Crystal & Space group & Functional & Result \\
\hline
Sn₄Pt₂Sr & Pnma & r2SCAN & nearest neighbours (Pt–Sn) 2.74 Å; nearest neighbours (Sr–Sn) 3.26 Å \\
GaYO₃ & C2/c & HSE06 & calculated band gap 5.10 eV \\